{"formula": "gas-phase reaction [La(OMe)3]2 → 2 La(OMe)3", "xc": "a collision-limit estimate on ωB97M-V//PBE0-D3(BJ)", "remark": "not checked against measurements", "log10 of the upper-bound first-order rate constant (s⁻¹) in the high-pressure limit at 300 °C": -0.1, "log10 of the upper-bound first-order rate constant (s⁻¹) in the high-pressure limit at 400 °C": 2.7}
{"formula": "gas-phase reaction Ti(NHtBu)(OMe)3 → Ti(OMe)3 + NHtBu", "xc": "a collision-limit estimate on PBE0-D3(BJ)", "remark": "not checked against measurements", "log10 of the upper-bound first-order rate constant (s⁻¹) in the high-pressure limit at 200 °C": -13.5, "log10 of the upper-bound first-order rate constant (s⁻¹) in the high-pressure limit at 300 °C": -7.5, "log10 of the upper-bound first-order rate constant (s⁻¹) in the high-pressure limit at 400 °C": -3.3}
{"formula": "the gas-phase reaction [GaH2Me]2 → 2 GaH2Me", "xc": "a collision-limit estimate on ωB97M(2)//PBE0-D3(BJ)", "remark": "not checked against measurements", "log10 of the upper-bound first-order rate constant (s⁻¹) in the high-pressure limit at 200 °C": 7.4, "log10 of the upper-bound first-order rate constant (s⁻¹) in the high-pressure limit at 300 °C": 9.3, "log10 of the upper-bound first-order rate constant (s⁻¹) in the high-pressure limit at 400 °C": 10.6}
{"formula": "gas-phase reaction Fe(CO)4(PF3) → Fe(CO)3(PF3) + CO", "xc": "a collision-limit estimate on r2SCAN-D4//PBE0-D3(BJ)", "remark": "not checked against measurements", "log10 of the upper-bound first-order rate constant (s⁻¹) in the high-pressure limit at 200 °C": -1.2, "log10 of the upper-bound first-order rate constant (s⁻¹) in the high-pressure limit at 300 °C": 2.4}
{"formula": "the gas-phase reaction TiCpH3 → TiCpH2 + H", "xc": "a collision-limit estimate on CCSD(T)//PBE0-D3(BJ)", "remark": "not checked against measurements", "log10 of the upper-bound first-order rate constant (s⁻¹) in the high-pressure limit at 200 °C": -10.3, "log10 of the upper-bound first-order rate constant (s⁻¹) in the high-pressure limit at 300 °C": -5.6, "log10 of the upper-bound first-order rate constant (s⁻¹) in the high-pressure limit at 400 °C": -2.2}
{"formula": "gas-phase reaction Ta(CF3)F4 → Ta(CF3)F3 + F", "xc": "a collision-limit estimate on PBE0-D3(BJ)", "remark": "not checked against measurements", "log10 of the upper-bound first-order rate constant (s⁻¹) in the high-pressure limit at 200 °C": -44.3, "log10 of the upper-bound first-order rate constant (s⁻¹) in the high-pressure limit at 300 °C": -33.6, "log10 of the upper-bound first-order rate constant (s⁻¹) in the high-pressure limit at 400 °C": -26.1}
{"formula": "gas-phase reaction Ti(OMe)3(SMe) → Ti(OMe)3 + SMe", "xc": "a collision-limit estimate on CCSD(T)//PBE0-D3(BJ)", "remark": "not checked against measurements", "log10 of the upper-bound first-order rate constant (s⁻¹) in the high-pressure limit at 200 °C": -12.3, "log10 of the upper-bound first-order rate constant (s⁻¹) in the high-pressure limit at 300 °C": -6.8, "log10 of the upper-bound first-order rate constant (s⁻¹) in the high-pressure limit at 400 °C": -2.9}
{"formula": "gas-phase reaction LaCp2(SH) → LaCp2 + SH", "xc": "a collision-limit estimate on PBE0-D3(BJ)", "remark": "not checked against measurements", "log10 of the upper-bound first-order rate constant (s⁻¹) in the high-pressure limit at 200 °C": -25.2, "log10 of the upper-bound first-order rate constant (s⁻¹) in the high-pressure limit at 300 °C": -17.7, "log10 of the upper-bound first-order rate constant (s⁻¹) in the high-pressure limit at 400 °C": -12.4}
{"formula": "the gas-phase reaction [Sc(OMe)3]2 → 2 Sc(OMe)3", "xc": "a collision-limit estimate on r2SCAN-D4//PBE0-D3(BJ)", "remark": "not checked against measurements", "log10 of the upper-bound first-order rate constant (s⁻¹) in the high-pressure limit at 200 °C": -7.7, "log10 of the upper-bound first-order rate constant (s⁻¹) in the high-pressure limit at 300 °C": -2.9, "log10 of the upper-bound first-order rate constant (s⁻¹) in the high-pressure limit at 400 °C": 0.5}
{"formula": "gas-phase reaction ZrCl3(OPh) → ZrCl3 + OPh", "xc": "a collision-limit estimate on CCSD(T)//PBE0-D3(BJ)", "remark": "not checked against measurements", "log10 of the upper-bound first-order rate constant (s⁻¹) in the high-pressure limit at 200 °C": -26.9, "log10 of the upper-bound first-order rate constant (s⁻¹) in the high-pressure limit at 300 °C": -18.9, "log10 of the upper-bound first-order rate constant (s⁻¹) in the high-pressure limit at 400 °C": -13.3}
{"formula": "gas-phase reaction GaMe2(OAc) → GaMe2 + OAc", "xc": "a collision-limit estimate on CCSD(T)//PBE0-D3(BJ)", "remark": "not checked against measurements; the program warned about an electronic state", "log10 of the upper-bound first-order rate constant (s⁻¹) in the high-pressure limit at 200 °C": -35.4, "log10 of the upper-bound first-order rate constant (s⁻¹) in the high-pressure limit at 300 °C": -25.8, "log10 of the upper-bound first-order rate constant (s⁻¹) in the high-pressure limit at 400 °C": -19.0}
{"formula": "gas-phase reaction W(CO)5(NMe3) → W(CO)5 + NMe3", "xc": "a collision-limit estimate on CCSD(T)//PBE0-D3(BJ)", "remark": "not checked against measurements", "log10 of the upper-bound first-order rate constant (s⁻¹) in the high-pressure limit at 200 °C": 1.1, "log10 of the upper-bound first-order rate constant (s⁻¹) in the high-pressure limit at 300 °C": 4.1, "log10 of the upper-bound first-order rate constant (s⁻¹) in the high-pressure limit at 400 °C": 6.3}